Simulation summary

Calculations on beta-Sn₃N₄ (space group P6₃/m) with PET-MAD-S 1.6 (machine-learned potential) yield a lowest zone-center optical phonon frequency (negative if imaginary) of 42.13 cm^-1. Calculations on InGaSb2 (space group P3m1) (+4.5% shear strain between [11-20] and [1-100]) with PET-MAD-S 1.6 (machine-learned potential) yield a lowest zone-center optical phonon frequency (negative if imaginary) of 40.30 cm^-1. Calculations on AlPO4 (space group I-4) (-1.2% uniaxial strain along [110]) with DFT-PBEsol yield a lowest zone-center optical phonon frequency (negative if imaginary) of 118.4 cm^-1. Calculations on VMoN2 (space group P-3m1) (+3% biaxial strain in the (0001) plane) with DFT (r2SCAN) yield a lowest zone-center optical phonon frequency (negative if imaginary) of 210.3 cm^-1. With DFT-PBEsol, we obtain for LuGaO₃ (space group R3c) a lowest zone-center optical phonon frequency (negative if imaginary) of 123.0 cm^-1, a relative permittivity εr (electronic contribution, averaged over directions) of 4.494, a direction-averaged n(0) of 2.120 and a linear birefringence (e-ray index minus o-ray index) of -0.046. Calculations on fluorite-type Al₂Pt (+2% biaxial strain in the (001) plane, other dimensions held) with DFT-PBEsol yield a lowest zone-center optical phonon frequency (negative if imaginary) of 217.5 cm^-1. With DFT-PBE, we obtain for alpha-WO₃ (space group P4/ncc) a lowest zone-center optical phonon frequency (negative if imaginary) of -150.4 cm^-1. Calculations on VTlCGe (space group R3m) with PET-OMat-S (machine-learned potential) yield a lowest zone-center optical phonon frequency (negative if imaginary) of 48.22 cm^-1. With EAM (force field), we obtain for MoNi2Al (space group Fm-3m) a lowest zone-center optical phonon frequency (negative if imaginary) of 169.1 cm^-1. Calculations on 1T-HfSe₂ (space group P-3m1) (+3% biaxial strain in the (0001) plane) with DFT (LDA) yield a lowest zone-center optical phonon frequency (negative if imaginary) of 95.07 cm^-1. Calculations on ZrCo₂Si₂ (space group I4/mmm) with SevenNet-0 (machine-learned potential) yield a lowest zone-center optical phonon frequency (negative if imaginary) of 132.9 cm^-1. With DFT-PBE, we obtain for β-Ge₃N₄ (space group P6₃/m) a lowest zone-center optical phonon frequency (negative if imaginary) of 105.2 cm^-1 and a relative permittivity εr (electronic contribution, averaged over directions) of 5.255. Calculations on Al₄CoMo (space group R-3m) with PET-OMat-S (machine-learned potential) (remark: doubtful: it relaxed to a cell whose proportions differ from the given one's by over 8%) yield a lowest zone-center optical phonon frequency (negative if imaginary) of 164.2 cm^-1. With WC, we obtain for zinc-blende GaAs (space group F-43m) (-3% uniaxial strain along [001]) a lowest zone-center optical phonon frequency (negative if imaginary) of 267.6 cm^-1. Calculations on a two-dimensional crystal of NbSe₂ with DFT-PBE yield a lowest zone-center optical phonon frequency (negative if imaginary) of 124.6 cm^-1. With GFN1-xTB (tight binding), we obtain for ordered Ge₀.₇₅Sn₀.₂₅ (space group P-3m1) a lowest zone-center optical phonon frequency (negative if imaginary) of 28.49 cm^-1. With DFT-PBE, we obtain for ordered InP₀.₅As₀.₅ (space group P-4m2) a lowest zone-center optical phonon frequency (negative if imaginary) of 47.80 cm^-1. With PBE+D3(BJ), we obtain for HfSSe (space group P3m1) a lowest zone-center optical phonon frequency (negative if imaginary) of 111.8 cm^-1. With RPBE, we obtain for Al₂CoRh (space group P4/mmm) a lowest zone-center optical phonon frequency (negative if imaginary) of 161.6 cm^-1. With GFN1-xTB (tight binding), we obtain for Al₃PAs₂ (space group Imm2) a lowest zone-center optical phonon frequency (negative if imaginary) of 68.01 cm^-1. With GFN1-xTB (tight binding), we obtain for Sn2Si3Ge5 (space group I-4m2) a lowest zone-center optical phonon frequency (negative if imaginary) of 23.87 cm^-1. Calculations on YScAs2 (space group P4/mmm) with MACE-MPA-0 (machine-learned potential) yield a lowest zone-center optical phonon frequency (negative if imaginary) of 83.12 cm^-1. With PET-OMAD-S (machine-learned potential), we obtain for Ga2CS (space group P3m1) a lowest zone-center optical phonon frequency (negative if imaginary) of 104.2 cm^-1. Calculations on Ti2N2ClBr (space group Pmm2) (-1.5% biaxial strain in the (001) plane) with MACE-MPA-0+D3(BJ) (machine-learned potential) yield a lowest zone-center optical phonon frequency (negative if imaginary) of 79.71 cm^-1.